| compound | space group | system | theory | lowest Γ-point phonon frequency excluding acoustic modes (imaginary reported as negative) [cm⁻¹] |
|---|---|---|---|---|
| F5SrTi | C2/c | pressurized to 6 GPa | DFT-HSE06 | 58.53 |